Within DFT-LDA, a (110)-oriented Ba2Ir3O8 surface (C2/m) (16.7 Å thin film) is found to have a mean density of states in a window of roughly ±0.2 eV centred on EF of 0.535 states/eV per atom.
Within r2SCAN+SOC, a (110)-oriented TaPt surface (P4/mmm) (5.9 Å thin film) is found to have a mean density of states in a window of roughly ±0.2 eV centred on EF of 0.762 states/eV per atom.
Zr2Ta2WC5 (C2/m) was studied in r2SCAN meta-GGA, where its mean density of states in a window of roughly ±0.2 eV centred on EF equals 0.321 states/eV per atom.
A 2D form of NbMoS3Se (Pm) (layer count 2) was studied in HSE03, where its mean density of states in a window of roughly ±0.2 eV centred on EF equals 0.400 states/eV per atom.